The (101) surface of cupric oxide (space group P42/mmc, tetragonal) (5.1 Å film) was studied in PBE, where its DOS near E_F (about ±0.2 eV) equals 0.696 states/eV per atom.
Within WC, MnCo (space group P-6m2) is found to have a DOS near E_F (about ±0.2 eV) of 1.271 states/eV per atom and an avg. Fermi velocity v_F of 3.225 10⁵ m/s.
Within PBE, a film with its surfaces parallel to the (101) planes of dihafnium silicide (about 10 Å thick) is found to have a DOS near E_F (about ±0.2 eV) of 0.609 states/eV per atom.
Within r²SCAN+D3(BJ), theta-Al2Cu (space group I4/mcm) is found to have a DOS near E_F (about ±0.2 eV) of 0.316 states/eV per atom.